Calculated properties

With r2SCAN+rVV10//rev-vdW-DF2, we obtain for the reaction HfH(cyclo[CCHCHCHCH])CpCl* → HfH(cyclo[CCHCHCHCH])Cl* + (Cp)* on Hf/N-terminated HfN(100) (remark: the same calculation in rev-vdW-DF2 missed its lab check; the barrier may be far too high, as the path may not begin at the reactant's lowest pose; the saddle is mainly another motion than the bond's breaking) an ETS − EIS, with the adsorbed reactant as initial state of 0.88 eV.
Calculations on I loss from adsorbed AlI₃ to give AlI₂* and I* on the Al/Co termination of CoAl(110) after preadsorption of 3.3 CH₂CHCH₂/nm² (0.91 nm² cell) with r2SCAN+rVV10//rev-vdW-DF2 (remark: the same calculation in rev-vdW-DF2 missed its lab check on clean surfaces' barriers; the barrier may be too high, as the path starts above the reactants' lowest state; the saddle has no imaginary mode on a rigid slab; the slab's lower magnetic state isn't used) yield an ETS − EIS, with the adsorbed reactant as initial state of 1.27 eV, an apparent activation energy relative to the gas-phase reactant of -1.25 eV and a transition-state energy relative to that on the clean surface, both referenced to the gas phase of 2.46 eV.